{"formula": "YTaO₄ (yttrium tantalate)", "sg": "I4₁md", "case": "(1 1 0) surface, film thickness 12.2 Å", "xc": "DFT (r2SCAN)", "mean nearest-neighbour distance [Å]": 1.966, "distance between the top and bottom atomic planes of the slab [Å]": 11.82, "shortest interatomic distance d_min [Å]": 1.832}
{"formula": "Hf₃S₂SeTe₃", "sg": "P31m", "case": "two-dimensional crystal, N = 3 layers", "xc": "r²SCAN+D3(BJ)", "mean nearest-neighbour distance [Å]": 2.665, "height difference Δz between the highest and lowest atoms [Å]": 16.21, "average spacing between adjacent layers [Å]": 6.442}
{"formula": "NiPtTi₆Si₈", "sg": "Pm", "case": "neutral vacancy on the Ti sublattice (site 6 of 6), periodic cell with 32 atoms", "xc": "DFT (r2SCAN)", "near-Fermi-level density of states (DOS, window half-width ≈ 0.4 eV) [states/eV per atom]": 0.548}
{"formula": "chalcopyrite copper aluminium diselenide", "xc": "DFT (PBEsol)", "cell length a [Å]": 5.555, "c [Å]": 11.03, "experiment": "a = 5.617, c = 10.92 Å (chalcopyrite, 298 K)"}
{"formula": "AuSn3Sb", "sg": "P21/c", "xc": "DFT (PBEsol)", "E_f [eV/atom]": -0.03}
{"formula": "SnSe (tin(II) selenide)", "sg": "I4/mmm", "case": "(1 1 0) surface, film thickness 9.1 Å", "xc": "hybrid DFT (HSE06)", "remark": "doubtful: it includes the strain energy of another functional's geometry", "surface energy per unit area [J m-2]": 0.17}
{"formula": "MoV₂B₄", "sg": "Immm", "case": "(1 0 0) surface, film thickness 7.5 Å", "xc": "DFT (r2SCAN)", "mean nearest-neighbour distance [Å]": 1.966, "distance between the top and bottom atomic planes of the slab [Å]": 6.067, "shortest interatomic distance d_min [Å]": 1.743}
{"formula": "Cd5ZnS4Se2", "sg": "P1", "case": "Cl substituting for S (site 1 of 4), 1 in 8", "xc": "DFT (r2SCAN)", "calculated widest gap in the density of states around E_F [eV]": 1.343, "calculated E_LUMO − E_HOMO [eV]": 0.000}
{"formula": "Mn3WO6", "sg": "R3", "case": "neutral Mn vacancy (site 1 of 3), 40-atom cell, from the pure elements", "xc": "DFT (r2SCAN)", "E_form [eV]": 2.60}
{"formula": "TaO₂ (tantalum dioxide)", "sg": "I4₁/a", "case": "(1 1 0) surface, film thickness 6.8 Å", "xc": "hybrid DFT (HSE06)", "electron affinity (EA) [eV]": 3.39}
{"formula": "ordered Mg₀.₂Zn₀.₈Se₀.₈Te₀.₂", "sg": "Cm", "case": "(0 1 0) surface, film thickness 8.2 Å", "xc": "HISS", "calculated min. direct gap [eV]": 3.358}
{"formula": "WPt3Ag2", "sg": "P4/mmm", "xc": "LDA (VWN)", "near-Fermi-level density of states (DOS, window half-width ≈ 0.4 eV) [states/eV per atom]": 0.629}